DFT results

Calculations on an In atom (neighbours O at 2.02, 2.11, 2.12, 2.13 and 2.21 Å; nearest metal Ga at 3.01 Å; 2.69 Å from the defect) at interstitial H (charge 0; as H on metal; nearest metals In at 2.1 Å, In at 2.7 Å, In at 2.8 Å, Zn at 3.0 Å and In at 3.4 Å) in amorphous InGaZnO4 of low density (5.53 g/cm³) with HSE06 on r2SCAN geometries (remark: a learned potential made the glass; this form is never the stable one in HSE06) yield a site-projected s spin magnetisation (PAW sphere) of -0.004 electrons, an on-site p spin magnetisation within the PAW radius of -0.005 electrons and a d-orbital spin population in the atom's PAW sphere of -0.001 electrons.